slab model of the monoclinic HfO₂ (011) surface (P21/c, free-standing, 8 cation layers), with 3 H2O taken up on each face per 37 Å² cell; LDA on r2SCAN+rVV10 geometries (remark: the same calculation in r2SCAN+rVV10 missed its lab check); surface energy (mean of both faces, relative to the crystal and free H2O at 0 K) -0.5 J/m2; energy change from the bare film (per H2O taken up, negative if favorable) -1.845 eV
a free-standing (111) film of 5 cation layers cut from monoclinic (P21/c) Hf0.5Zr0.5O2, Hf and Zr in alternate planes, with 2 × (O replaced by NH) on each face per 49 Å² cell; PBEsol on r2SCAN+rVV10 geometries (remark: not checked against measurements); surface energy (mean of both faces, relative to the crystal and free NH3 and H2O at 0 K) 1.9 J/m2; energy relative to the bulk monoclinic (P21/c) phase and free NH3 and H2O at 0 K 582.4 meV per cation; energy change from the bare film (per O replaced by NH, taking up NH3 and giving off H2O, negative if favorable) 0.864 eV
free-standing ZrO₂ slab (parent phase: antipolar orthorhombic Pbca, orientation: (100), cation layers: 6), indexed on a 10.1 × 5.3 × 5.1 Å cell, with 1 NH3 taken up on each face per 27 Å² cell; LDA on r2SCAN+rVV10 geometries (remark: not checked against measurements); surface energy (mean of both faces, relative to the crystal and free NH3 at 0 K) 0.9 J/m2; energy relative to the bulk monoclinic (P21/c) phase and free NH3 at 0 K 271.5 meV per cation; energy of the crystal that it was cut from relative to the bulk monoclinic (P21/c) phase 26.4 meV per cation; energy change from the bare film (per NH3 taken up, negative if favorable) -1.785 eV